Calculated properties

| crystal | space group | method | formation energy [eV per atom] |
|---|---|---|---|
| cubic MgPd2 | Fd-3m | optB86b-vdW | -0.39 |
| orthorhombic W2PtPd3 | Pmm2 | DFT-PBEsol | -0.20 |
| orthorhombic NbVN2 | Pmc21 | DFT-PBEsol | -1.29 |
| Si4GeSn3 | Amm2 | DFT (LDA) | 0.13 |
| monoclinic BaLaBS4 | C2/m | DFT-PBEsol | -1.62 |
| Zn2CdC3N6 | C2/m | MS-B86bl | 0.18 |
| tetragonal HfTa2WO10 | P4mm | DFT-PBEsol | -2.69 |
| cubic BaSrIrNiO6 | F-43m | DFT-PBEsol | -1.69 |
| Pb2SnSSe2 | I4mm | DFT-r2SCAN | -0.59 |
| trigonal CaZn5Te6 | P-31m | PET-OMat-S (machine-learned potential) | -0.36 |
| trigonal Sn2C9Si | P3m1 | PET-MAD-S 1.6 (machine-learned potential) | 1.04 |
| rhombohedral Pd4AgAu3 | R-3m | DFT-r2SCAN | -0.09 |